First-principles data

Within HSE12, Ba2Pt3ZnSi4 (C222) is found to have a DOS near EF (about ±0.4 eV) of 0.343 states/eV per atom.

Substitutional Cu on the Ru site in Ru3Rh (P6_3/mmc, no. 194) (1 in 18) was studied in HSE06 hybrid DFT, where its DOS near EF (about ±0.4 eV) equals 0.685 states/eV per atom.

Within N12, Fe5NiB6 (Amm2, no. 38) is found to have a DOS near EF (about ±0.4 eV) of 0.726 states/eV per atom, a DOS spin polarization near EF of -36.12 % and a largest atomic spin magnetic moment of 0.949 Bohr magnetons.

A neutral vacancy on the Al sublattice in Ag7Al (Fm-3m, no. 225) (32-atom cell) was studied in DFT (PBEsol), where its DOS near EF (about ±0.4 eV) equals 0.273 states/eV per atom.

Within HSE06 hybrid DFT, a neutral Ni vacancy in IrPdNi2Si2 (P4mm) (24-atom cell) is found to have a DOS near EF (about ±0.4 eV) of 0.285 states/eV per atom.

Substitutional Ca on the Ba site in Ba2IrO4 (I4/mmm, no. 139) (1 in 10) was studied in r2SCAN+SOC, where its DOS near EF (about ±0.4 eV) equals 0.381 states/eV per atom.

Sb substituting for Ge in Mn3GeC (R-3m) (1 in 7) was studied in r2SCAN meta-GGA, where its DOS near EF (about ±0.4 eV) equals 0.536 states/eV per atom, its DOS spin polarization near EF equals -48.57 %, its net spin magnetization integrated over the cell equals 73.56 Bohr magnetons and its largest atomic spin magnetic moment equals 3.329 Bohr magnetons.

Ru2B3 (P6_3/mmc, no. 194) was studied in optB88-vdW, where its DOS near EF (about ±0.4 eV) equals 0.214 states/eV per atom.